Relaxed structures from a DFT study of N on O's site near the interface of SiO2 on the polar faces of Al0.25Ga0.75N

They can include metastable forms and reference structures, such as a clean host or a free molecule. Learned potentials proposed many of the starting structures, and made any amorphous part.

A periodic cell (Al40Ga118H12N151O145Si66, charge -1), relaxed in HSE06:
532
Lattice="11.0371 11.4701 0 -11.9201 11.4701 0 0.8757 -0.6175 24.9292" pbc="T T T"
N -2.981 7.193 0.48
N -9.174 8.841 0.458
N 2.298 8.851 0.463
N -3.423 18.655 0.485
N -6.846 11.068 0.604
N 4.626 11.069 0.598
N -2.076 4.167 0.685
N 3.295 5.727 0.728
N 0.162 6.453 0.718
N -6.052 7.94 0.695
N 5.422 7.94 0.696
N -2.516 15.635 0.699
N 5.798 16.371 0.744
N 2.858 17.193 0.727
N -0.277 17.921 0.719
N -5.681 16.374 0.762
N -1.107 1.141 0.937
N 1.034 3.399 0.863
N -0.724 9.573 0.86
N -3.692 10.338 0.857
N 7.787 10.326 0.851
N -10.047 11.877 0.901
N 1.442 11.897 0.892
N -1.547 12.613 0.943
N -4.696 13.384 0.887
N 6.782 13.382 0.873
N 0.594 14.872 0.865
N -1.165 21.035 0.856
N -7.789 14.176 0.978
N 3.693 14.171 0.957
Ga -3.45 5.421 1.243
Ga -1.185 7.722 1.237
Ga -7.382 9.307 1.223
Ga 4.094 9.307 1.224
Ga -1.626 19.186 1.239
Ga -0.325 4.706 1.345
Ga 1.921 7.042 1.276
Ga -4.257 8.524 1.306
Ga 7.222 8.515 1.305
Al -10.425 10.059 1.294
Al 1.051 10.076 1.293
Ga -8.174 12.322 1.314
Ga 3.308 12.325 1.324
Ga -3.89 16.888 1.255
Ga 1.484 18.511 1.275
Ga -2.466 2.402 1.406
Ga 2.786 3.985 1.437
Al 5.018 6.183 1.385
Al -1.992 10.865 1.448
Al 9.49 10.86 1.44
Ga -5.128 11.564 1.365
Ga 6.355 11.56 1.353
Ga -2.908 13.871 1.417
Ga 2.349 15.452 1.433
Ga -0.765 16.177 1.351
Al 4.581 17.653 1.38
Al 0.592 1.659 1.47
Al 0.15 13.136 1.473
Ga -6.011 14.65 1.515
Ga 5.468 14.651 1.503
N -3.445 5.461 3.236
N -1.206 7.73 3.216
N -7.372 9.234 3.227
N 4.106 9.236 3.225
N 1.103 9.992 3.209
N -3.886 16.929 3.245
N -1.646 19.198 3.219
N 0.661 21.455 3.212
N 0.627 1.653 3.331
N -0.311 4.7 3.289
N 5.005 6.228 3.284
N 1.972 7.023 3.262
N -4.319 8.494 3.256
N 7.159 8.491 3.255
N -2.034 10.804 3.319
N 9.445 10.801 3.314
N -5.146 11.568 3.312
N 6.332 11.567 3.302
N -8.193 12.332 3.293
N 3.287 12.335 3.295
N 0.186 13.125 3.333
N 8.531 13.886 3.348
N -0.75 16.171 3.295
N 4.565 17.698 3.281
N 1.533 18.492 3.262
N 2.806 4.01 3.368
N -2.946 13.886 3.359
N -6.01 14.686 3.424
N 5.468 14.687 3.414
N 2.368 15.479 3.367
Ga 1.029 3.447 3.949
Ga -2.09 4.221 3.922
Al 3.261 5.76 3.915
Ga 0.163 6.492 3.877
Ga -2.967 7.232 3.893
Al -6.055 7.998 3.87
Al 5.423 7.997 3.868
Al 2.383 8.768 3.888
Ga -0.696 9.509 3.866
Ga -3.82 10.282 3.919
Ga 7.658 10.28 3.91
Ga -6.905 11.027 3.924
Ga 4.574 11.028 3.92
Ga -9.968 11.802 3.879
Ga 1.509 11.807 3.881
Ga -1.597 12.604 3.933
Ga 9.881 12.604 3.924
Ga -7.799 14.133 3.948
Ga -2.529 15.69 3.93
Al -5.601 16.456 3.925
Al 5.879 16.458 3.921
Al 2.822 17.231 3.916
Ga -0.273 17.962 3.88
Ga -3.408 18.7 3.894
Al 1.946 20.236 3.891
Ga -1.136 20.977 3.868
Ga -4.711 13.352 3.975
Ga 6.767 13.352 3.965
Ga 3.681 14.137 3.95
Ga 0.59 14.918 3.953
N 3.232 5.765 5.816
N 0.185 6.461 5.849
N -2.957 7.255 5.844
N -6.065 8.034 5.782
N 5.413 8.033 5.778
N 2.402 8.748 5.814
N -0.703 9.519 5.812
N -9.982 11.813 5.826
N 1.495 11.818 5.826
N -5.597 16.452 5.819
N 5.882 16.454 5.816
N 2.791 17.239 5.819
N -3.4 18.723 5.845
N 1.964 20.219 5.818
N -1.143 20.99 5.818
N 0.995 3.453 5.878
N -2.04 4.224 5.868
N -3.857 10.315 5.872
N 7.618 10.315 5.865
N -6.881 11.012 5.888
N 4.595 11.015 5.883
N -1.602 12.592 5.864
N 9.875 12.592 5.856
N -4.73 13.317 5.906
N 6.746 13.317 5.898
N -7.807 14.128 5.884
N 3.671 14.131 5.887
N 0.555 14.924 5.881
N -2.478 15.694 5.875
N -0.25 17.932 5.854
Al -0.296 4.706 6.449
Al 1.927 6.991 6.423
Ga -2.05 10.789 6.443
Ga 9.425 10.791 6.432
Ga 8.537 13.876 6.448
Al 1.49 18.468 6.435
Ga 0.615 1.629 6.461
Ga 2.783 3.966 6.457
Ga -3.401 5.474 6.515
Ga 5.01 6.255 6.505
Ga -1.178 7.751 6.459
Ga -4.305 8.514 6.499
Ga 7.172 8.513 6.492
Al -7.336 9.261 6.462
Al 4.141 9.261 6.451
Ga 1.054 10.04 6.458
Al -5.155 11.564 6.486
Al 6.32 11.565 6.477
Ga -8.218 12.32 6.476
Ga 3.256 12.32 6.476
Ga 0.173 13.102 6.471
Ga -2.94 13.875 6.458
Ga -6.026 14.664 6.491
Ga 5.454 14.667 6.487
Ga 2.339 15.443 6.46
Al -0.735 16.178 6.455
Ga -3.844 16.941 6.516
Ga 4.569 17.728 6.51
Ga -1.619 19.216 6.453
Ga 0.62 21.507 6.466
N -0.296 4.677 8.33
N 1.93 6.969 8.325
N -0.734 16.152 8.336
N 1.493 18.455 8.342
N 0.646 1.585 8.402
N 2.815 3.924 8.39
N -1.206 7.775 8.404
N -7.303 9.234 8.377
N 4.175 9.236 8.364
N -10.411 10.098 8.445
N 1.062 10.1 8.426
N -2.044 10.774 8.371
N 9.423 10.779 8.362
N -5.16 11.584 8.375
N 6.312 11.584 8.37
N -8.244 12.365 8.422
N 3.229 12.364 8.426
N 0.205 13.057 8.411
N -2.944 13.86 8.373
N 8.531 13.859 8.363
N -6.057 14.702 8.441
N 5.423 14.704 8.438
N 2.369 15.405 8.393
N -1.651 19.236 8.395
N -3.447 5.45 8.464
N 5.059 6.249 8.497
N -4.346 8.484 8.458
N 7.13 8.484 8.454
N -3.891 16.916 8.464
N 4.616 17.723 8.501
Ga 0.117 6.472 8.937
Ga 2.38 8.766 8.919
Al 3.673 14.156 8.937
Ga -0.316 17.946 8.945
Ga 1.034 3.398 9.02
Ga -2.066 4.169 9.003
Ga 3.274 5.689 9.035
Ga -3.822 10.287 8.998
Ga 7.647 10.287 8.988
Ga -6.918 11.05 9.036
Ga 4.556 11.047 9.022
Al -9.953 11.865 9.03
Al 1.514 11.853 9.036
Ga -1.615 12.573 8.973
Ga 9.865 12.579 8.956
Ga -4.715 13.384 9.025
Ga 6.763 13.384 9.016
Al -7.801 14.148 8.952
Ga 0.59 14.87 9.031
Ga -2.503 15.641 9.008
Ga 2.832 17.169 9.05
Ga 1.955 20.241 8.965
Ga -1.175 21.008 9.032
Ga -2.969 7.244 9.11
Ga -0.72 9.545 9.07
Al -5.603 16.419 9.141
Al 5.876 16.428 9.137
Ga -3.414 18.707 9.099
Al -6.052 8.014 9.169
Al 5.419 8.01 9.151
N -7.833 14.188 10.786
N 3.641 14.2 10.77
N -2.044 4.1 10.906
N 0.156 6.491 10.859
N 2.351 8.698 10.863
N -3.782 10.286 10.901
N 7.678 10.29 10.901
N -1.625 12.584 10.867
N 9.856 12.589 10.855
N -2.482 15.58 10.912
N -0.281 17.976 10.864
N 1.919 20.197 10.948
N 0.996 3.313 10.957
N 3.199 5.727 11.015
N -6.939 11.027 10.991
N 4.528 11.024 11
N -9.922 11.882 10.982
N 1.551 11.867 10.986
N -4.665 13.389 10.972
N 6.809 13.383 10.966
N 0.549 14.786 10.97
N 2.755 17.211 11.03
N -3.394 18.704 11.037
N -1.149 21.047 11.018
N -2.944 7.235 11.051
N -6.124 8.07 11.144
N 5.339 8.073 11.137
N -0.678 9.581 11.063
N -5.608 16.391 11.1
N 5.873 16.397 11.095
Al 1.874 6.958 11.188
Al 1.431 18.444 11.238
Ga 0.65 21.555 11.379
Al 0.547 1.553 11.532
Ga -0.28 4.668 11.492
Ga 1.139 10.061 11.487
Ga 9.407 10.841 11.523
Ga -5.121 11.574 11.507
Ga 6.343 11.58 11.511
Ga 3.366 12.474 11.506
Al 0.098 13.017 11.543
Al -2.895 13.844 11.539
Al 8.58 13.839 11.539
Ga -0.724 16.149 11.51
Ga 2.749 3.885 11.647
Ga -2.071 10.838 11.586
Ga -8.082 12.464 11.564
Ga -6.106 14.535 11.602
Ga 5.373 14.55 11.565
Ga 2.303 15.367 11.647
Ga -3.316 5.398 11.657
Ga -1.152 7.739 11.739
Ga -4.258 8.55 11.696
Ga 7.211 8.537 11.67
Al 3.947 9.338 11.674
Ga -3.761 16.866 11.66
Ga -1.603 19.208 11.728
Ga 4.973 6.207 11.8
Al -7.475 9.359 11.763
Ga 4.538 17.691 11.817
O -6.897 13.382 13.036
O 4.606 13.411 13.008
O 0.243 0.952 13.139
O 2.831 9.693 13.144
H 2.796 3.771 13.171
O -0.082 5.08 13.235
O -0.202 12.422 13.152
O -2.586 13.631 13.224
O 8.873 13.577 13.225
H 2.358 15.226 13.166
O -0.524 16.623 13.242
H -1.392 19.351 13.242
H -0.925 7.833 13.256
O -8.304 9.709 13.303
O -5.015 11.387 13.263
O 6.506 11.379 13.277
O -2.771 5.161 13.359
O 7.539 8.904 13.434
O -3.206 16.676 13.363
O -3.958 8.932 13.451
O 4.988 6.008 13.621
O -2.409 11.054 13.634
O 4.54 17.456 13.633
O 9.1 11.019 13.661
Si -1.629 12.546 13.918
Si 9.869 12.529 13.92
Si 7.521 10.396 14.015
Si -4.039 10.42 14.07
Si -1.38 5.14 14.168
Si -1.821 16.681 14.182
O 3.214 7.571 14.629
Si 4.734 13.646 14.631
Si 3.114 9.172 14.694
Si -6.704 13.598 14.68
O -5.588 14.828 14.723
O 5.917 14.77 14.798
O 2.86 19.07 14.787
Si -8.164 9.217 14.882
Si 4.138 6.273 14.965
O 4.566 9.796 14.964
Si 3.716 17.729 14.997
O -1.374 6.443 15.149
O 3.264 14.073 15.144
O -1.281 3.906 15.199
O -8.181 14.054 15.189
O -1.702 15.46 15.221
O 2.574 16.583 15.22
O -1.849 17.998 15.153
O 3.052 5.102 15.26
O -6.728 9.721 15.36
O -0.839 1.377 15.463
O 5.107 12.352 15.5
O -1.302 12.894 15.454
O 7.002 10.488 15.555
O -4.439 10.558 15.594
O -6.235 12.387 15.578
O 1.181 3.138 15.687
O 0.718 14.621 15.735
O -9.481 9.53 15.823
Si 2.252 15.127 15.833
O -4.215 17.05 15.837
Si 2.719 3.631 15.855
O -3.716 5.457 15.879
O 2.055 9.524 15.862
Si 5.43 10.819 15.861
Si -0.381 2.86 16
Si -0.859 14.364 16.016
Si -4.839 15.524 15.991
Si 6.69 15.42 16.079
O 5.04 6.546 16.326
Si -2.532 6.555 16.25
Si -5.984 10.907 16.319
Si -2.995 18.085 16.27
O -6.404 6.395 16.364
O -2.825 8.153 16.429
O -0.426 9.369 16.442
O 8.662 8.21 16.556
O -3.782 14.5 16.631
O -0.953 21.049 16.591
O 7.729 14.358 16.713
Si 1.045 9.282 17.12
O -6.018 15.698 17.096
Si 0.594 20.847 17.122
Si -1.885 9.271 17.152
O 5.538 15.592 17.205
Si 9.54 9.339 17.34
O -2.524 10.737 17.315
O -7.424 10.877 17.325
O 2.938 3.709 17.435
O 4.93 10.534 17.363
O 2.575 15.187 17.393
O -0.833 2.951 17.562
Si 5.578 5.711 17.646
O 8.637 10.664 17.64
O -1.347 14.428 17.569
O -2.006 6.083 17.708
Si 5.171 17.088 17.701
O -2.481 17.53 17.701
O 1.204 7.857 17.912
O 0.698 19.395 17.904
N -5.171 11.027 17.995
Si -2.927 14.338 18.001
Si -2.387 2.861 18.058
O -10.139 10.529 18.237
O 1.309 10.474 18.206
Si -3.578 11.336 18.425
O -4.539 6.167 18.498
O 6.912 6.192 18.49
O 4.367 5.593 18.697
O -1.543 8.837 18.683
Si -6.704 11.026 18.749
O -3.24 12.913 18.652
Si 3.121 4.556 18.775
Si 2.678 16.007 18.757
O 3.988 16.962 18.786
O -1.936 20.368 18.839
Si -3.024 5.677 18.897
Si 4.915 11.005 18.908
O 8.445 12.968 18.874
O 1.409 16.989 18.934
Si -3.496 17.14 18.899
O -2.869 4.066 19.038
O 1.808 5.47 19.042
Si 8.031 11.421 18.961
O -3.377 15.523 19.04
O 4.039 12.364 19.087
O 6.454 11.333 19.197
Si 1.416 7.016 19.303
Si 0.985 18.519 19.255
O -7.152 12.458 19.416
Si 1.082 11.003 19.734
O -7.028 9.772 19.793
O 4.338 9.776 19.812
O -3.108 10.617 19.841
Si -10.24 11.076 19.756
O 2.818 14.818 19.829
O 2.203 1.124 19.942
O 3.426 3.425 19.87
Si -1.716 9.819 19.97
O 1.626 12.509 19.977
O 2.222 19.232 20.015
O 2.671 7.702 20.057
O -0.487 10.879 20.096
Si 3.079 13.247 20.07
Si 9.997 9.817 20.182
O 11.185 10.904 20.236
Si -8.274 13.328 20.18
O -2.971 17.879 20.238
O -2.538 6.39 20.251
O 0.104 6.966 20.279
O 8.657 10.696 20.266
O -0.303 18.328 20.256
Si -8.192 9.096 20.692
Si 3.189 9.075 20.72
O 1.922 10.082 20.769
O -9.379 10.188 20.79
Si -1.33 7.159 21.002
Si -1.712 18.55 21.014
O -1.652 8.739 21.17
O -1.854 20.139 21.299
O 3.848 13.303 21.491
O -7.71 13.419 21.695
O 5.363 11.223 22.098
O -6.104 11.279 22.102
O -7.836 8.676 22.238
O 3.611 8.711 22.256
O -1.388 6.534 22.535
O -1.832 17.916 22.541
Si 4.79 12.626 22.589
Si -6.693 12.653 22.655
O 5.374 4.249 23.229
O 6.156 8.647 23.174
O -5.338 8.66 23.185
O 4.921 15.696 23.221
O -0.017 4.327 23.287
O 1.557 7.33 23.271
O -0.437 15.761 23.305
O 1.131 18.782 23.261
O -1.24 1.936 23.382
O -2.701 4.1 23.382
O 2.762 4.721 23.359
O -4.073 6.281 23.398
O 7.403 6.272 23.405
O -5.509 13.442 23.441
O -1.707 13.4 23.398
O 5.969 13.43 23.361
O -3.137 15.58 23.406
O 2.326 16.178 23.36
O 1.577 0.88 23.537
Ga -5.45 10.401 23.526
Ga 6.028 10.384 23.534
O 1.116 12.366 23.534
Si 2.271 19.853 23.548
O 4.67 6.643 23.561
O 8.752 8.341 23.568
O -2.758 8.361 23.583
Si 2.693 8.4 23.573
O -1.131 10.356 23.641
O 10.346 10.36 23.637
O -3.705 10.933 23.588
O 7.771 10.916 23.594
O 4.24 18.101 23.559
Ga 1.2 5.588 23.689
Si -2.519 6.781 23.665
O -9.474 9.856 23.7
O 1.989 9.877 23.715
O 3.694 12.111 23.748
Ga -4.9 15.211 23.745
Ga 6.575 15.196 23.719
Ga 0.764 17.046 23.692
Si -2.956 18.224 23.665
Si -1.265 3.479 23.796
Si 6.152 7.247 23.849
Si -5.323 7.254 23.848
O -7.751 12.056 23.818
Si -1.706 14.942 23.812
Ga -0.177 0.601 23.882
Si 4.211 5.102 23.854
Ga -0.631 12.071 23.889
Si 3.774 16.564 23.855
Si -2.607 9.88 24.018
Si 8.876 9.863 24.011
Si -9.193 11.398 24.074
Si 2.278 11.425 24.066
H 1.941 2.756 24.769
H 0.098 9.06 24.771
H -3.862 12.738 24.793
H 7.622 12.731 24.779
H 1.495 14.233 24.771
H -0.336 20.516 24.766
H -6.799 13.601 24.896
H 4.664 13.585 24.874
